Computed values

formula, symmetry, theory, computed least direct gap [eV]
Y2MgGeO6, Pmc21, DFT-HSE06, 4.52